DFT results

[DFT (PBE)] NiFe (R-3m, No. 166) (remark: doubtful: it includes the strain energy of another functional's geometry): total energy with respect to the CsCl structure type = -77.06 meV/atom
[PET-OMat-S (machine-learned potential)] iron platinum (R-3m, No. 166): total energy with respect to the CsCl structure type = -75.44 meV/atom
[PET-MAD-S 1.6 (machine-learned potential)] CuZr (Cmcm): total energy with respect to the CsCl structure type = -44.71 meV/atom
[MACE-MPA-0 (machine-learned potential)] GaBi (R-3m): total energy with respect to the CsCl structure type = 42.96 meV/atom
[MEAM (force field)] fct CoPt: total energy with respect to the CsCl structure type = -327.8 meV/atom